Task: estimate the r²SCAN result for CsY5CoI8 (space group P2/m).
Answer: largest atomic moment 0.59 μB, magnetisation 0.00 T and lead of parallel spins over the best other order -30 meV per magnetic atom

Q: What does r²SCAN give for Co2H3 (space group C2/m)?
A: The magnetic moment is 0.00 μB per atom.